According to DFT-HSE06, a (10-10) slab of Al5InSb6 (aluminum indium antimonide) (P31m) (6.5 Å thick film) has a valence band maximum below the vacuum level of 5.48 eV.

According to r2SCAN+D3(BJ), a two-dimensional crystal of SnF4 (tin fluoride) (I4/mmm) (2L) has a valence band maximum below the vacuum level of 11.32 eV.

According to DFT-PBEsol, a (010)-oriented Ge3SnTe4 surface (Cm) (8.4 Å thick film) has a valence band maximum below the vacuum level of 4.54 eV.

At the AM05 level, a (11-20) slab of HgZnS2 (mercury zinc sulfide) (P3m1) (7.9 Å thick film) shows a valence band maximum below the vacuum level of 5.89 eV.

According to rev-vdW-DF2, a (110)-oriented zincblende InSb surface (11.5 Å thick film) has a valence band maximum below the vacuum level of 4.67 eV. As measured, it has an ionisation energy of 4.77 eV (single crystal, (110) face, 300 K, p-type, 5e14 cm-3, photoelectric emission).

According to HSE06@PBE, a two-dimensional crystal of As2Se3 (P21/c) (2L) has a valence band maximum below the vacuum level of 5.52 eV.

At the PBEsol+D3 level, a two-dimensional crystal of BiSbSe2Te (R3m) (2L) shows a valence band maximum below the vacuum level of 5.14 eV.

According to DFT-PBEsol, a (110)-oriented chalcopyrite AgInTe2 surface (4.6 Å thick film) has a valence band maximum below the vacuum level of 5.47 eV.

According to DFT (LDA), a (010) slab of InGaN2 (indium gallium nitride) (Pmc21) (17.7 Å thick film) has a valence band maximum below the vacuum level of 5.47 eV.

According to rev-vdW-DF2, a two-dimensional crystal of MoS3Se3W2 (Cm) (layer number N = 1) (remark: doubtful) has a valence band maximum below the vacuum level of 5.70 eV.

According to PBE+D3, a (100)-oriented CGeSi2 surface (Pmn21) (9.9 Å thick film) has a valence band maximum below the vacuum level of 4.85 eV.

According to DFT-PBEsol, the (11-20) surface of InAl4P2As3 (R3m) (6.0 Å film) has a valence band maximum below the vacuum level of 5.40 eV.